First-principles data

r²SCAN gives ZnY4Se7 (space group Cm) a theoretical energy gap of 1.08 eV. r²SCAN gives Cd<sub>2</sub>Mg<sub>2</sub>SSe<sub>3</sub> (space group P3m1) a theoretical energy gap of 1.82 eV.